Calculated properties

Task: estimate the HSE result for ZrHfNbN3 [P3m1] (-0.75% biaxial strain in the (0001) plane) (remark: without LO-TO splitting).
Answer: ω_max(Γ) 561 cm^-1